First-principles data

Within DFT (PBEsol), Zr2PdIrCu2In2 (P-4m2, #115) is found to have a lowest ω_opt(Γ) (< 0 if imaginary) of 31.54 cm^-1, a ρph(300 K) in the ab plane of 70.17 μΩ·cm, a phonon-limited electrical resistivity ρc at 300 K of 67.44 μΩ·cm, an e-ph coupling constant of 0.691 and an electron mean free path at 300 K of 2.508 nm.
Within rVV10, Rb2Ca2H4ClF (I4/mmm) is found to have a heat of formation of -1.3 eV atom⁻¹.